DFT-LDA predicts that OsRh3B8 (space group #38) ((001) plane strained biaxially by -1.6%) has an a-axis lattice constant of 4.538 Å, a b-axis length of 5.701 Å, a c lattice constant of 8.040 Å, a density ρ of 9.348 g/cc, a mean nearest-neighbour (NN) spacing of 1.879 Å and a shortest Os–neighbor distance in the first coordination shell of 2.133 Å.

PBE+U gives Eu12Co6Sn (space group #204) a heat of formation of 0.07 eV per atom.

PW91 predicts that zincite (zinc oxide) ((0001) plane strained biaxially by -0.75%) has a strain energy of 1.358 meV/atom and a mean biaxial stress (tension positive) of -1.469 GPa.

vdW-DF-C09 gives PdCo2Ni (space group Pmm2) a cell volume per atom of 11.7 A^3/atom.

rev-vdW-DF2 gives Sn2SbVO6 (space group #38) (lattice fixed to that of Sn2SbNbO6) (remark: doubtful) a harmonic average of the effective mass of holes over crystal directions of 1.665 m₀.

MACE-MPA-0 (machine-learned potential) predicts that hexagonal germanium dioxide (-0.75% uniaxial strain parallel to [11-20]) has a strain energy of 0.133 meV/atom and a uniaxial normal stress (compression negative) of -0.391 GPa.

GGA-PBE predicts that Pd2SeTe (space group #187) ((0001) plane strained biaxially by -1%) has an electronic density of states near the Fermi level (within about 0.2 eV) of 0.543 states/eV per atom, a strain energy of 1.717 meV/atom and a mean biaxial stress (tension positive) of -1.387 GPa.

GW (G₀W₀@PBE) gives HfSnO4 (space group #65) (+1% uniaxial strain parallel to [100]) a computed band gap Eg of 3.60 eV.

MS2 predicts that La2TiO5 (space group Pnma) has a computed band gap Eg of 3.74 eV.

GGA-PBEsol predicts that Cr5PtNi4 (space group #123) has an electronic density of states near the Fermi level (within about 0.2 eV) of 1.350 states/eV per atom, an electron spin polarization in an energy window around EF of 16.14 % and a maximum site-projected spin moment of 0.341 μB.

r²SCAN gives LaYAl2O6 (space group #155) an a-axis lattice constant of 5.320 Å, a c lattice constant of 12.91 Å, a density ρ of 5.949 g/cc, a mean nearest-neighbour (NN) spacing of 1.989 Å, a shortest Y–neighbor distance in the first coordination shell of 2.294 Å and a maximum first-shell bond length around yttrium of 2.294 Å.

GGA-PBE gives TiV2NbO8 (space group #65) (-1.5% uniaxial strain parallel to [100]) a maximum first-shell bond length around oxygen of 2.005 Å and an average transverse strain of 0.219 %.